Compound & System & Method & Remark & Work function (WF) [eV] & ΔΦ relative to the unmodified surface [eV] \\
\hline
S/Rh(111) with 4.0 S atoms nm⁻² adsorbed on the originally clean surface & surface area of 0.75 nm² per cell & rev-vdW-DF2//r2SCAN+rVV10 & r2SCAN+rVV10 missed its lab check on level shifts; r2SCAN+rVV10's magnetism here may be an artefact & 5.35 & -0.09 \\